Formula  System  Method  Remark  Result
Zn GB diffusion in fcc Al (along the Σ7 (321)[1̄11] symmetric tilt GB)  -  DFT-PBEsol  the same calculation in r2SCAN missed its lab check  Zn_Al–V_Al pair migration barrier along [1̄11] 0.65 eV; Zn_Al–V_Al pair migration barrier along [14̄5] 0.65 eV; zinc interstitial or interstitialcy migration barrier in the [1̄11] direction 0.81 eV; zinc interstitial or interstitialcy migration barrier in the [14̄5] direction 0.85 eV
Cl₂ on an initially clean (101̄0) surface of GaN  intact molecule, surface coverage 1.01 nm^-2  r²SCAN+rVV10  at best metastable, as a reacted form is lower in r2SCAN+rVV10  deformation energy of the surface 0.12 eV; E(adsorbate in adsorbed geometry) − E(relaxed free adsorbate) 0.34 eV; interaction energy between the deformed adsorbate and the deformed surface -1.37 eV; non-local dispersion part of the adsorption energy -0.17 eV; adsorption-induced change in zero-point energy 0.02 eV; highest harmonic vibrational frequency of the adsorbate 355 cm-1
cyclo[CCCCHCHCH]* on Mo(321)  -  r²SCAN+rVV10//rev-vdW-DF2  the same calculation in rev-vdW-DF2 missed its lab check  formation energy relative to CH₄(g) and H₂(g) 6.08 eV
Si (Fd-3m) with Al on 1.56% of the Si sites (7.7×10²⁰ cm⁻³)  periodic array of neutral dopants, at the undoped r2SCAN lattice, no spin-orbit coupling  DFT-r2SCAN  not checked against measurements  free holes per dopant 1
hydroxylated monoclinic HfO₂(1̄11) surface (2.3 terminal OH/nm², 2.3 bridging OH/nm²)  surface Hf atom (bonded to 6 O and H; 1.6 Å below the adsorbate-free surface's top heavy atom; one of 2 alike) beside intact adsorbed Si2H6, at a coverage of 0.76/nm²  HSE06 ΔSCF on r²SCAN+rVV10 geometries  its lab check passed, but had no case like this; its calibration, in a metal, may not carry over; less sure for a transition metal in a compound  Hf 4f7/2 binding energy (referenced to the vacuum level of the adsorbate-free surface, calibrated to one measured line) 21.33 eV
SiMe3(NEt2) adsorbed on Ru(0001), with a quarter layer of O in hcp hollows (2×2)  intact molecule, surface coverage 0.99 nm^-2  vdW-DF2  not checked against measurements  energy of adsorption, negative when adsorption is favorable -0.80 eV
otherwise H-covered Si(001) with a (2×1) reconstruction  reaction SiH3CH3(g) → SiH3* + CH3* (dissociative adsorption; SiH3 goes to the Ge atom and CH3 to the Si atom) at neighbouring atoms of two dimers in one row (bare Si and bare Ge), A = 2.36 nm² per surface cell  transition-state theory on HSE06-D3(BJ)//r²SCAN+rVV10  r2SCAN+rVV10 missed its lab check on barriers  log10(k/s⁻¹) from the adsorbed state at 800 °C 7.2; log10(k/s⁻¹) from the adsorbed state at 1000 °C 8.0
one He atom on pristine 2D SiO₂ (freestanding hexagonal bilayer)  -  transition-state theory on RPBE-D3(0) on r²SCAN+rVV10 geometries  not checked against measurements; rough, by a factor of ten or more; no tunnelling  log₁₀ of the per-pore translocation rate in s⁻¹ from gas at 25 °C and 1 bar 5.1; log₁₀ of the per-pore translocation rate in s⁻¹ from gas at 400 °C and 1 bar 6.4